DFT results

Within r2SCAN, the (110) surface of Ti3TaCoAl5 (P4mm) (7.9 Å film) (remark: doubtful) is found to have a spin polarization ratio near the Fermi energy of 2.11 %.
A15 V3Al was studied in r2SCAN+rVV10, where its density of states N(E) averaged over approximately E_F ± 0.4 eV equals 1.214 states/eV per atom, its spin polarization ratio near the Fermi energy equals -12.56 % and its maximum local spin moment equals 0.439 μB.
Within HSE06, a neutral vacancy on the oxygen sublattice (V_O) (site 4 of 4) in BaGa4O7 (C2/c) (24-atom supercell) is found to have a theoretical widest band gap in the vicinity of the Fermi level of 3.637 eV and a theoretical energy of the lowest unoccupied state relative to the highest occupied state of 3.637 eV.
A free-standing 2D crystal of bismuth sulfobromide (BiSBr) (P2_1/m) (2L) was studied in rVV10, where its m_e* equals 0.24 m_e.
Within HSEsol, TaNb3W2C3 (P3m1) is found to have a density of states N(E) averaged over approximately E_F ± 0.4 eV of 0.302 states/eV per atom.
A neutral vacancy on the indium sublattice (V_In) (site 2 of 4) in In4AlP4Sb (Cm) (30-atom supercell) was studied in vdW-DF-cx+SOC (remark: doubtful: the moment doesn't fit the electron count, so bands are partly filled on this k-mesh), where its total magnetization of the cell equals 0.815 μB, its maximum local spin moment equals 0.140 μB and its highest atom-resolved orbital moment m_L in absolute value equals 0.001 μB.
Within r2SCAN, Ti2VN3(010) (P2_1/m) (7.4-Å-thick slab) (remark: doubtful: it includes the strain energy of another functional's geometry) is found to have a surface energy of 2.80 J/m2.
Within r2SCAN, a neutral silicon-on-magnesium antisite defect (Si_Mg) in Mg2IrSi2 (P4/mbm) (40-atom supercell) is found to have a density of states N(E) averaged over approximately E_F ± 0.4 eV of 0.177 states/eV per atom.
Within SOGGA, SnGe8C(11-20) (R3m) (3.9-Å-thick slab) is found to have a workfunction of 4.36 eV.
Within r2SCAN, TaWCN(11-20) (P-6m2) (4.4-Å-thick slab) is found to have a density of states N(E) averaged over approximately E_F ± 0.2 eV of 0.702 states/eV per atom.
Within rMS-RPBEl, silver on the magnesium site (Ag_Mg) in MgY2Te4 (I4_1/amd) (1 out of 4) (remark: doubtful: it includes the strain energy of another functional's geometry) is found to have a substitution energy E_sub of 2.18 eV.
A thin film exposing the (100) face of dihafnium silicide (Hf2Si) (~10 Å thick) was studied in HSE06, where its theoretical band gap E_g equals 0.00 eV.
ScIrCoSn(110) (F-43m) (4.4-Å-thick slab) was studied in HSE06 (remark: doubtful: it includes the strain energy of another functional's geometry), where its surface energy equals 1.55 J/m2.
Within HSE06, carbon on the nitrogen site (C_N) (site 5 of 5) in Ga4Al2N5As (P3m1) (1 out of 15) is found to have a density of states N(E) averaged over approximately E_F ± 0.4 eV of 0.032 states/eV per atom.
Within SevenNet-0 (machine-learned potential), manganese diantimonide (MnSb2) (Pa-3) is found to have a Hill shear modulus of 26.33 GPa, a VRH-averaged elastic modulus E of 68.11 GPa, an elastic stiffness constant C11 of 96.48 GPa, an elastic stiffness constant C12 of 34.11 GPa, an elastic stiffness constant C44 of 23.51 GPa and a Poisson's ratio ν_H in the Hill approximation of 0.293.
LiTlSe2(110) (I-42d) (8.4-Å-thick slab) was studied in sX-LDA, where its theoretical minimum direct band gap equals 1.791 eV.
Within r2SCAN+rVV10, arsenic on the selenium site (As_Se) (next to 1 Hg and 3 Zn) in HgZn3Se2Te2 (R3m) (12.5% As doping) (remark: doubtful: the moment doesn't fit the electron count, so bands are partly filled on this k-mesh) is found to have a total magnetization of the cell of 0.556 μB and a maximum local spin moment of 0.083 μB.
RbK2I3 (Immm) was studied in LDA, where its m_e* equals 0.32 m_e.
A neutral vacancy on the palladium sublattice (V_Pd) (9-fold site) in YScPd (P31m) (27-atom supercell) was studied in PBEsol, where its density of states N(E) averaged over approximately E_F ± 0.4 eV equals 1.164 states/eV per atom.
SrPd2In (P6_3/mmc) was studied in r2SCAN, where its average volume per atom equals 23.7 Å³/atom.
As substituting for Sb in Ca6PdSb2 (P-62m) (1 in 6) was studied in r2SCAN, where its substitution energy E_sub equals -0.16 eV.
Tungsten on the niobium site (W_Nb) (site 1 of 2) in NbMo3N4 (P3m1) (16.7% W doping) was studied in r2SCAN, where its unit-cell edge length a equals 2.864 Å, its unit cell dimension c equals 22.88 Å, its average distance from the dopant site to its 6 nearest neighbors equals 2.148 Å and its atomic volume change ΔΩ/Ω_0 equals -0.323 %.
Br substituting for S in Pb3ZnSTe3 (Amm2) (1 in 4) was studied in r2SCAN, where its unit-cell edge length a equals 4.484 Å, its b equals 11.96 Å, its unit cell dimension c equals 9.832 Å, its average distance from the dopant site to its 4 nearest neighbors equals 3.078 Å and its atomic volume change ΔΩ/Ω_0 equals 1.194 %.
Within r2SCAN+rVV10, cadmium on the copper site (Cd_Cu) (site 1 of 2) in Cu2NiSnO4 (P2/m) (1 out of 8) (remark: doubtful: the moment doesn't fit the electron count, so bands are partly filled on this k-mesh) is found to have a total magnetization of the cell of 7.85 μB and a maximum local spin moment of 1.654 μB.